DFT results

r2SCAN predicts that the (100) facet of cubic Laves phase LaAl2 (a half-occupied layer of La termination above 2 Al) has a surface energy γ of 1.29 J/m^2.